We ran HSE06 on the oxygen 1s core state in dysprosium oxide in P$\bar{3}$m1 and found that its binding energy from the valence band top is 526.26 eV.
When the silicon 2p3/2 core state in O$_5$SiZn$_2$ in Imm2 is calculated with HSE06, the binding energy from the valence band top is 99.40 eV.
We ran r2SCAN+U on the oxygen 1s core state in rhombohedral bismuth ferrite and found that its binding energy from the valence band top is 527.93 eV.
When the niobium 3d5/2 core state in calcium metaniobate in Pbcn is calculated with HSE06, the binding energy from the valence band top is 202.67 eV.
When the antimony 3d5/2 core state in Bi$_3$SbTe$_6$ in R$\bar{3}$m is calculated with HSE06, the binding energy from the valence band top is 525.93 eV.
We ran HSE06 on the nickel 2p3/2 core state in nickel antimonate in P4$_2$/mnm and found that its binding energy from the valence band top is 851.19 eV.
When the indium 3d5/2 core state in indium(III) selenide in P$\bar{3}$m1 is calculated with HSE06, the binding energy from the valence band top is 441.11 eV.
When the platinum 4f7/2 core state in Pt$_2$Se$_3$Tl in P$\bar{3}$m1 is calculated with HSE06, the binding energy from the valence band top is 70.88 eV.